{"compound": "Ga5As4Sb", "space_group": "I-4", "system": "(100) surface, 18.2 Å film", "method": "DFT (PBEsol)", "calculated bandgap energy [eV]": 0.90}
{"compound": "Ba1 Sb2 Zn2 (010) surface", "space_group": "Pnma, no. 62", "system": "4.5 Å film", "method": "DFT (r2SCAN)", "calculated bandgap energy [eV]": 1.15}
{"compound": "Rb2PbO3", "space_group": "Pnma", "system": "(110) surface, 7.9 Å film", "method": "PBEsol+D3", "calculated bandgap energy [eV]": 1.67}
{"compound": "F1 Mn1 Ra1 Sb1 (100) surface", "space_group": "P4/nmm, no. 129", "system": "9.0 Å film", "method": "hybrid DFT (HSE06)", "remark": "not the ground state", "calculated bandgap energy [eV]": 0.00}